Computed values

HSE06 on r²SCAN geometries run on amorphous InGaZnO4 of low density (5.53 g/cm³), Zn atom (bonded to 4 O at 1.94 to 2.02 Å) (the higher in coupling of 2 such), defect-free, quenched sample 7 (remark: such values missed their lab check; a learned potential made the glass) finished: ⁶⁷Zn C_Q = 23.1 MHz